* alpha-Ga2O3 [R-3c]: HSE06@PBE calculated energy band gap 4.04 eV [experimental value: band gap 5.1 eV (α, corundum)]
* MnP-type NiSi [Pnma]: DFT-PBEsol maximum first-shell bond length around nickel 2.654 Å